We ran r²SCAN on orthorhombic KH2OCl (space group No. 51) and found that its elastic Debye temperature is 243.1 K.